formula, space group, method, result
NaCuZrSe3, "Pnma, no. 62", r2SCAN meta-GGA, conduction-band density-of-states effective mass 2.6 m₀; N_C (300 K) 1.1e+20 cm^-3; energy separation between the two lowest conduction bands 0.00 eV; hole effective mass 0.89 m₀; m_h* (DOS) 2.2 m₀; N_v at 300 K 8.1e+19 cm^-3
NaVSi2O6, "C2/c, no. 15", r2SCAN+U, conduction-band density-of-states effective mass 17 m₀; N_C (300 K) 1.8e+21 cm^-3; gap to the next-higher conduction band in the same spin channel 1.21 eV; hole effective mass 19 m₀; m_h* (DOS) 20 m₀; N_v at 300 K 2.3e+21 cm^-3
Sr3OS2, "P-3m1, no. 164", r2SCAN meta-GGA, conduction-band density-of-states effective mass 1.1 m₀; N_C (300 K) 2.9e+19 cm^-3; energy separation between the two lowest conduction bands 1.68 eV; hole effective mass 1.0 m₀; m_h* (DOS) 1.7 m₀; N_v at 300 K 5.7e+19 cm^-3
Na5AgAs2, "P6_3/mmc, no. 194", r2SCAN+rVV10, conduction-band density-of-states effective mass 0.22 m₀; N_C (300 K) 2.6e+18 cm^-3; energy separation between the two lowest conduction bands 0.35 eV; hole effective mass 1.6 m₀; m_h* (DOS) 2.8 m₀; N_v at 300 K 1.2e+20 cm^-3